beta-oxygen, biaxially strained by +2% in the (0001) plane; HSEsol; mean electron effective mass 2.73 electron masses
NbTaO$_5$ in Pmc2$_1$, no. 26; r2SCAN; lattice constant a 3.557 Å; lattice constant b 12.12 Å; lattice constant c 5.603 Å; density 4.867 g/cm³; mean distance to the nearest neighbour 1.855 Å
ordered Ge$_{0.875}$Sn$_{0.125}$ in P$\bar{4}$3m, no. 215; PBEsol; Poisson's ratio (Hill average) 0.235; Vickers hardness (empirical estimate) 6.153 GPa; longitudinal speed of sound in a polycrystal 4.692 km/s; transverse speed of sound in a polycrystal 2.761 km/s; elastic Debye temperature 314.3 K
OsAl2B2 in P4/mbm, on the lattice of FeAl2B2; r2SCAN; mean distance to the nearest neighbour 2.018 Å; mean distance from the Os site to its 4 nearest neighbours 2.237 Å